{"formula": "TiB₂ (titanium diboride)", "sg": "I4₁/amd, no. 141", "xc": "r2SCAN", "density [g/cm3]": 4.55, "cohesive energy (E_coh) [eV/atom]": 6.78, "total density of states (TDOS) at EF [per eV per atom]": 0.05, "measured": "TiB2 (P6/mmm): cohesive energy = 435 kcal/mol (298 K); TiB2 (hexagonal, P6/mmm): density = 4.52 g/cm³ (theoretical density)"}
{"formula": "Al1 Br1 Se1", "sg": "Pnma, no. 62", "xc": "HSE06+D3", "magnetic moment per atom [μ_B/atom]": 0.0}
{"formula": "Co1 Na2 O3", "sg": "Cmc2₁, no. 36", "case": "transition: Néel", "xc": "r2SCAN fit to orders, mean field", "Néel temperature in the mean-field approximation from a fit to the energies of magnetic configurations [K]": 1351}
{"formula": "LiLaGeO4", "sg": "I-4", "xc": "PBE", "theoretical direct gap Eg^dir [eV]": 4.53}